DFT results

Sr<sub>2</sub>CuFeO<sub>6</sub> (strontium copper iron oxide) in #225 was studied in r²SCAN, where its density equals 5.83 g/cm³ and its energy above competing phases equals 53 meV/atom.
Within r²SCAN, SrNiAl<sub>2</sub> intermetallic in #63 is found to have a density of 3.99 g/cm³, an energy above competing phases of 23 meV/atom, a cohesive energy of 3.85 eV/atom and a states at Fermi level of 0.49 per eV per atom.
Within GGA-PBEsol, Zr<sub>4</sub>TaAl<sub>3</sub> intermetallic in #140 is found to have a density of 6.74 g/cm³, an energy above competing phases of 52 meV/atom and a states at Fermi level of 1.10 per eV per atom.
Within r²SCAN, U<sub>2</sub>Ir<sub>3</sub>Ga intermetallic in #194 is found to have a density of 17.70 g/cm³, an energy above competing phases of -36 meV/atom, a cohesive energy of 6.61 eV/atom and a states at Fermi level of 0.84 per eV per atom.
Within r²SCAN, CuGa<sub>2</sub>Te<sub>4</sub> (copper gallium telluride) in #121 is found to have a density of 5.75 g/cm³, an energy above competing phases of 40 meV/atom, a cohesive energy of 2.97 eV/atom and a states at Fermi level of 0.50 per eV per atom.
Within r²SCAN+rVV10, HoMoO4Br in C2/m is found to have a density of 5.57 g/cm³ and an energy above competing phases of -36 meV/atom.
Within r²SCAN, Sc<sub>6</sub>AsSe<sub>3</sub> in #11 is found to have a density of 4.48 g/cm³, an energy above competing phases of 88 meV/atom, a cohesive energy of 4.82 eV/atom and a states at Fermi level of 0.52 per eV per atom.
Within r²SCAN, Sr<sub>2</sub>Pt<sub>2</sub>Sn intermetallic in #43 is found to have a density of 8.93 g/cm³, an energy above competing phases of 19 meV/atom, a cohesive energy of 4.56 eV/atom and a states at Fermi level of 0.31 per eV per atom.